Simulation summary

1. otherwise clean Si(001)-2×1 at ε∥ = −3.0%, reaction SiH2* → SiH* + H* (decomposition of an adsorbed fragment; the group's H moves to a surface Si atom that is two bonds from its site) bridging the two atoms of one dimer (Si and Si), 2.22 nm² supercell: transition-state theory on RPBE//r²SCAN+rVV10 (remark: r2SCAN+rVV10 missed its lab check on barriers; the path was followed in a higher electronic state) log10 of the rate constant in s⁻¹ at 400 °C 5.8, log10 of the rate constant in s⁻¹ at 600 °C 7.4, log10 of the rate constant in s⁻¹ at 800 °C 8.5, log10 of the rate constant in s⁻¹ at 1000 °C 9.2